Simulation summary

According to HSE06 hybrid DFT, N vacancy close to the GaN(0001)/Al₂SiO₅ interface (0.8 Å into the GaN from interface 2, the N face, (000-1), of GaN against Al2SiO5, at a site bonded to 3 Ga + 1 Si, Fermi level at the VBM of GaN, against N2 molecules) (remark: one site in one model; includes a wider rearrangement of the stack; not checked against measurements) has a formation energy (charge +3) of -1.73 eV, a formation energy (charge +2) of -0.93 eV, a formation energy (charge +1) of -0.22 eV and a formation energy (charge 0) of 3.26 eV.